Task: estimate the HSE06 result for P on O's site in monoclinic HfO2 (space group P21/c) (on the O site with 3 Hf neighbours at a mean 2.08 Å, net spin 1 μB at charge 0 and 0 μB at charge -1) (remark: one charge is never the lowest (negative U)).
Answer: ΔQ in the one-dimensional configuration coordinate diagram (0/-1) 2.21 amu^½ Å and largest atomic displacement between the 0 and -1 charge states 0.15 angstrom

Q: What does ωB97X-D3(BJ) give for gaseous SiMe2(OH) (name: hydroxodimethylsilicon)?
A: The highest Hirshfeld spin population on one methyl ligand is 0.10 and the Hirshfeld N_α − N_β for the hydroxo ligand is 0.09.

Task: estimate the HSE06 on r²SCAN geometries result for an O atom (bonded to 1 In, 1 Ga and 1 Zn at 1.83 to 2.04 Å) in amorphous-phase InGaZnO4 (quenched structure 3, no defects) (remark: such values missed their lab check; a learned potential made the glass).
Answer: nuclear quadrupole coupling constant C_Q of ¹⁷O 4.67 MHz

Task: estimate the transition-state theory on r²SCAN+rVV10 result for (cyclopentadienyl)tris(dimethylamido)hafnium adsorbed on a full inhibitor layer of trimethoxy(propyl)silane (bound by Si(nPr)(OMe)3 → SiC6H15O3* + ½ H2; 1.9 per nm²) on Ru (0001), bare (1.57 nm² of surface per supercell) (remark: not checked against measurements; with estimated vibrations).
Answer: k_B T² d ln k_des/dT for molecular desorption at 250 °C 0.67 eV, log10 of the desorption prefactor of the molecularly adsorbed species in s⁻¹ at 250 °C 19.1, log10 of the molecular desorption rate constant in s⁻¹ at 150 °C 11.0 and log10 of the molecular desorption rate constant in s⁻¹ at 250 °C 12.6

Task: estimate the PBEsol on HSE06 geometries result for a C-for-O substitution in quartz (SiO2) (space group P3_221) (charge -1, spin 1/2, about C1 symmetry, nucleus: C with 2 Si at 1.74 Å, part of the defect and with the most spin).
Answer: isotropic ¹³C hyperfine coupling constant 44.0 MHz, dipolar ¹³C hyperfine coupling constant T (A∥ = a_iso + 2T) 61.4 MHz and net unpaired spin inside the atomic Voronoi polyhedron 0.774 electrons

Task: estimate the r²SCAN+rVV10 result for the reaction O-H* + HfCp2Cl2 → O-Hf(C5H5)2Cl* + HCl (HfCp2Cl2 = dichlorobis(cyclopentadienyl)hafnium) on H/O/TiN(111) with a full O layer on the next-layer N sites and an H:O ratio of 1:3, H sitting on O (0.93 nm² of surface per supercell).
Answer: final-state (FS) bond length of the new Hf–O bond 2.13 angstrom

Q: What does DD-PBE0 give for interstitial Cu at the Σ5 (310)[001] symmetric tilt grain boundary in diamond-cubic Si (charge number +1, interfacial solute concentration of one atom per 0.94 nm^2) (remark: not checked against measurements; no finite-size charge correction)?
A: The solute trapping energy at the most stable trap site relative to an interstitial site in bulk Si, negative if trapped is -0.38 eV.

Q: What does r²SCAN+rVV10 give for one Na atom on unsupported monolayer h-BN with one missing B atom (remark: not checked against measurements; leaving the opening costs more)?
A: The barrier to cross the sheet from its landing position is 3.16 eV.

Q: What does PBE0-D3(BJ)//ωB97X-D3(BJ) give for Fe(CO)3(OH2) → Fe(CO)3 + H2O (gas phase) (remark: not checked against measurements)?
A: The dissociation energy at 0 K is 0.75 eV.

Task: estimate the HSE06-D3(BJ)//r²SCAN+rVV10 result for the reaction Cl* + H* → HCl(g) (recombinative desorption) at neighbouring atoms of two dimers in one row (Ge-Cl and Ge-H) on otherwise clean Si(001)-2×1, with its top layer of Ge (2.36 nm² cell) (remark: r2SCAN+rVV10 missed its lab check on barriers).
Answer: E_act 1.29 eV, reverse activation barrier measured from the adsorbed final state 0.01 eV and energetic span δE, max(E_j − E_i) with state j after state i, desorption included 1.71 eV

Q: What does optB88-vdW//rev-vdW-DF2 give for the reaction Co(iPr-amd)* + H* → Co* + HiPr-amd* on Co/Si-terminated CoSi(100) (HiPr-amd: N,N'-diisopropylacetamidine, iPr-amd: N,N'-diisopropylacetamidinate) (remark: the same calculation in rev-vdW-DF2 missed its lab check; only an estimate, as no saddle converged)?
A: The barrier height from the separately adsorbed reactants is 1.86 eV.

Q: What does optB88-vdW//rev-vdW-DF2 give for the reaction Si2H6* → 2 SiH3* on Si/Ti-terminated C54-TiSi2(131) (axes a < b < c) (remark: the same calculation in rev-vdW-DF2 missed its lab check)?
A: The activation energy from the adsorbed reactant is 0.76 eV and the E_TS − E(gas-phase reactant) is -0.83 eV.

Q: What does r²SCAN give for Ti at the Σ11 (332)[1-10] symmetric tilt grain boundary in fcc Cu (most stable site, one solute atom per 1.20 nm²)?
A: The nearest Cu neighbour distance from the Ti solute is 2.54 angstrom, the Bader charge on the Ti solute atom is 1.41 e, the Hirshfeld magnetic moment on the Ti solute atom is 0.00 μ_B and the atomic volume of the Ti solute (Voronoi) is 13.6 Å3.

Task: estimate the r²SCAN+rVV10//rev-vdW-DF2 result for the reaction CHCCHCCF2* → CCCHCCF2* + H* on Al-terminated θ-CuAl2(001) (remark: the same calculation in rev-vdW-DF2 missed its lab check).
Answer: activation energy from the adsorbed reactant 1.40 eV and E_TS − E(gas-phase reactant) -2.74 eV

Task: estimate the ωB97X-D3(BJ) result for gaseous MnMe2⁺ (quintet, cation of: dimethylmanganese).
Answer: zero-point vibrational energy 1.897 eV

Task: estimate the HSE06 result for an O monovacancy complexed with an O monovacancy in α-Al2O3 (space group R-3c) (charge +1, spin 1/2, about Ci symmetry, nucleus: O with 4 Al at 1.86 to 1.99 Å, 1.94 Å from the atom with the most spin, mean of 2 alike).
Answer: ¹⁷O A-tensor eigenvalue of smallest magnitude -9.06 MHz, ¹⁷O A-tensor eigenvalue of intermediate magnitude -9.07 MHz, ¹⁷O principal hyperfine coupling constant (largest in magnitude) -18.6 MHz and core spin-polarisation contribution to A_iso(¹⁷O) 2.34 MHz

Task: estimate the rev-vdW-DF2 result for an ordered monolayer of the amine C12H27N (R-NH2 → RNH2*, R = dodecyl) on bare anatase TiO2(101) (3.45 molecules per nm², 2 per cell) (remark: this kind of calculation missed its lab check; such changes were mostly too negative).
Answer: coating-induced work function change Δφ from the vacuum level shift under flat-band conditions -2.26 eV

Task: estimate the r²SCAN result for wurtzite-structure GaN with 8.33% of its cation sites occupied by B ((0001)-oriented film at +1% biaxial strain, single Ga44B4N48 special quasirandom structure) (remark: not checked against measurements).
Answer: longitudinal sound velocity v_33^D 8.19 km/s

Task: estimate the r²SCAN on HSE06 geometries result for a vacancy of O in monoclinic ZrO2 (space group P21/c) (charge +1, spin 1/2, on the O site with 3 Zr at a mean 2.09 Å, about C1 symmetry, nucleus: Zr with 6 O at 2.04 to 2.26 Å, with the most spin) (remark: not checked against measurements).
Answer: e²qQ/h (⁹¹Zr) -54.6 MHz

Q: What does r²SCAN give for an In atom (bonded to 5 O; 3.18 Å from the defect) at interstitial H (charge -1; as H on metal; nearest metals Ga at 1.6 Å, Ga at 2.9 Å, Ga at 3.1 Å, In at 3.2 Å and In at 3.2 Å) in amorphous phase of In-Ga-Zn-O with 1:4:1 cation stoichiometry (remark: not checked against measurements; a learned potential made the glass; usually not the lowest form at this charge; includes a lasting rearrangement of the glass; without the cell's charged background, about 0.2 eV higher per unit of positive charge; with the core hole its sign may differ)?
A: The initial-state indium 1s core-electron binding energy minus its mean value in the film without defects is 0.34 eV and the initial-state chemical shift of the In 1s XPS binding energy from the same atom's defect-free value is 0.12 eV.

Q: What does ωB97M-V//ωB97X-D3(BJ) give for the gas-phase dissociation GaCl(NMe2)⁺ → GaCl⁺ + NMe2 (remark: not checked against measurements)?
A: The energy of dissociation at 0 K is 3.45 eV.

Task: estimate the r²SCAN molecular dynamics result for a recoiling N atom in AlN (space group P63mc) (wurtzite structure, bonded to 4 Al, 192-atom cell at 0 K, kicked along [0.11 0.08 -0.19 -1], 10° from pointing at a bonded neighbour, on a line that passes 0.3 Å from the Al atom 1.9 Å ahead) (remark: not checked against measurements).
Answer: E_d (any lasting lattice damage) 49.1 eV and threshold displacement energy for Frenkel pair formation (not necessarily involving the struck atom) 49.1 eV

Q: What does PBEsol + defect scattering theory give for a Sn-for-Co substitution in CoSi2 (space group Fm-3m) (remark: not checked against measurements)?
A: The dilute-limit defect resistivity per at.% is 4.77 μΩ cm per at.%.

Q: What does harmonic transition-state theory on RPBE//rev-vdW-DF2 give for the dissociation of adsorbed CH3C(CH3)NH into adsorbed CH3C(CH3)N and H on Mo(110)?
A: The log10 of the forward rate constant in s⁻¹ at 200 °C is 9.2, the log10 of the forward rate constant in s⁻¹ at 300 °C is 10.0, the log10 of the forward rate constant in s⁻¹ at 400 °C is 10.6, the 300 °C reverse rate constant per site at unit coverages, log10(k/s⁻¹) is -0.9 and the log10 of the probability of reaction per surface impingement from the gas at 300 °C is -1.2.

Task: estimate the PBEsol + Boltzmann transport with electron-phonon scattering result for D03 LaMg3 (remark: the same calculation in r2SCAN missed its lab check).
Answer: intrinsic (phonon-limited) resistivity ρ at 295 K 20.3 μΩ·cm and carrier mean free path of the electrons at 295 K, as the ρλ product over the electron-phonon resistivity 8.17 nm